With transition-state theory on r2SCAN+rVV10, we obtain for the reaction MoCl5 → MoCl4* + Cl* at a full inhibitor layer of 1-octanethiol (bound by OctSH → C8H17S* + ½ H2; 5.9 per nm²), less one molecule per cell, on Mo (110), bare (1.54 nm² supercell, gas pressure 10 Pa) (remark: not checked against measurements; each molecule is taken to wait as the bound ion; from a constrained structure, not a true saddle; the adsorbed precursor is ionized, so this holds only at about one per cell; the inhibitors move aside, over an unknown barrier; the reference layer relaxed to a lower form; the top may be a constrained point on the way into the layer; with estimated vibrations) a log10 of the pre-exponential factor for the reaction from the adsorbed state in s⁻¹ at 400 °C of 12.2 and a decadic logarithm of the rate coefficient in s⁻¹ for reaction out of the adsorbed state at 400 °C of 4.0.
With DFT-PBEsol, we obtain for a 2-atom W cluster on bare β-Mo2N(001) (lowest form found, unreacted with the surface) (remark: the same calculation in r2SCAN+rVV10 missed its lab check; rests on an intact structure that is metastable against reacting with the surface) a −E_form per atom of the adsorbed cluster, relative to isolated adatoms (positive = stable) of 0.23 eV, an adatom detachment energy (one atom, final state an isolated adatom) of 0.47 eV, a formation energy per metal atom (reference: bulk metal) of 2.54 eV and a mean adsorption energy per atom relative to free atoms (positive = exothermic) of 6.60 eV.
Calculations on oxygen vacancy (V_O) in amorphous indium gallium zinc oxide with In:Ga:Zn = 1:3:6 (154-atom supercell, sample 4) with DFT-r2SCAN (remark: a learned potential made the glass; not checked against measurements; the RPA puts such levels lower in energy; corrected for the glass's own relaxation) yield a defect level +2/0 below EC (positive = below the CBM), with each charge state at its minimum-energy site of -0.15 eV.
Calculations on the reaction Si2Cl6* → 2 SiCl3* on Si-terminated NbSi2(10-12) precovered with 3.9 CH3O per nm² (slab cell with a surface area of 1.53 nm²) with harmonic transition-state theory on r2SCAN+rVV10//rev-vdW-DF2 (remark: the same calculation in rev-vdW-DF2 missed its lab check on clean surfaces' barriers; the surface itself rearranges; the layer rearranges into a higher form than its reference, and a lower one may exist; an adsorbed state may be short-lived; only an estimate, as no saddle converged; may be too fast, as any rise to the separated fragments isn't counted) yield a decadic logarithm of the forward rate coefficient in s⁻¹ at 200 °C of 2.8, a decadic logarithm of the forward rate coefficient in s⁻¹ at 300 °C of 4.5 and a decadic logarithm of the forward rate coefficient in s⁻¹ at 400 °C of 5.8.
Calculations on Ru(chd)(CO)3 adsorbed on Ru(10-11) (chd: 1,3-cyclohexadiene) with rev-vdW-DF2 (remark: this method missed its lab check on binding energies; some starts fell apart, so it may be short-lived) yield a Gibbs free energy change on adsorption (harmonic) at 200 °C and 10 Pa of -3.04 eV, a Gibbs free energy change on adsorption (harmonic) at 300 °C and 10 Pa of -2.71 eV and a Gibbs free energy change on adsorption (harmonic) at 400 °C and 10 Pa of -2.39 eV.
With PBE0-D3(BJ)//ωB97X-D3(BJ), we obtain for the gas-phase dissociative electron attachment e⁻ + SiF2ClBr → SiF2Br⁻ + Cl (remark: not checked against measurements) a minimum energy thermochemically required for the reaction at 0 K of 2.10 eV.
Calculations on the aqueous cleavage of the Si-O bond of Si(OH)-O at a corner of the prism Si6O9, on the edge between its two triangles, whose other corners bear H (a cluster model of SiO2) by acid hydrolysis with H3O⁺ (3 further explicit waters, etchant at 1 mol/L, associative path) with LC-ωPBE-D3(BJ)/SMD//B3LYP-D4 (remark: this method missed its lab check; probably too high, as the hydronium must stay beside the bond) yield a G_rel of the reactant complex (RC) at 25 °C, with the infinitely separated reactants set to zero of 34.3 kJ/mol, a ΔG of TS1 for Si-O bond formation at 25 °C with respect to the separate reactants of 81.4 kJ/mol, a G(first intermediate, adduct) − G(separated reactants) at 25 °C of 79.5 kJ/mol, a ΔG‡(TS2, H transfer) measured from the separated reactants at 25 °C of 96.7 kJ/mol, a ΔG(separated reactants → adduct Int2) at 25 °C of 97.3 kJ/mol and a ΔGPC relative to isolated reactants (T = 25 °C) of 46.5 kJ/mol.
With ωB97M-V//ωB97X-D3(BJ), we obtain for gaseous Sb(NMe2)2 (name: bis(dimethylamido)antimony) a cation relaxation energy (E_relaxed − E_neutral geometry) of -0.45 eV and an energy of the optimised anion relative to the vertically formed anion of -0.45 eV.